Calculated properties

Crystal & Space group & Functional & Remark & Result \\
\hline
PtIn7Se20 & P1, #1 & r²SCAN+rVV10 & - & maximum local magnetic moment 0.32 μ_B; J_s 0.00 T; energy by which FM order is favored over the best competing order -4 meV per magnetic atom \\
Ba16Sc7ZrMo8O48 & I4/mmm, #139 & r²SCAN+U & the magnetic order is undecided & maximum local magnetic moment 1.07 μ_B; J_s 0.03 T; energy by which FM order is favored over the best competing order -10 meV per magnetic atom \\
Sc3Ge & P4_2/n, #86 & r²SCAN+rVV10 & the magnetic order is undecided & maximum local magnetic moment 0.32 μ_B; J_s 0.19 T; magnitude of the spin polarization at the Fermi level 1 %; energy by which FM order is favored over the best competing order 0.0 meV per magnetic atom \\
EuNiIn5 & P4/mmm, #123 & BEEF-vdW & - & maximum local magnetic moment 6.83 μ_B; J_s 0.00 T; magnitude of the spin polarization at the Fermi level 0.00 %; energy by which FM order is favored over the best competing order -9 meV per magnetic atom \\
Co17Ni12 & I-43m, #217 & r2SCAN meta-GGA & - & maximum local magnetic moment 2.04 μ_B; J_s 1.48 T; magnitude of the spin polarization at the Fermi level 71 %; energy by which FM order is favored over the best competing order 33 meV per magnetic atom \\
V2WCr & Fm-3m & r2SCAN meta-GGA & - & maximum local magnetic moment 1.61 μ_B; J_s 0.00 T; magnitude of the spin polarization at the Fermi level 0.00 % \\
Nb2OF5 & I4/mmm, #139 & r2SCAN meta-GGA & the magnetic order is undecided & maximum local magnetic moment 0.65 μ_B; J_s 0.00 T; magnitude of the spin polarization at the Fermi level 0.00 %; energy by which FM order is favored over the best competing order -2 meV per magnetic atom \\
EuMn2O5 & Pbam, #55 & r2SCAN meta-GGA & the magnetic order is undecided & maximum local magnetic moment 6.10 μ_B; J_s 0.91 T; magnitude of the spin polarization at the Fermi level 100 %; energy by which FM order is favored over the best competing order -15 meV per magnetic atom \\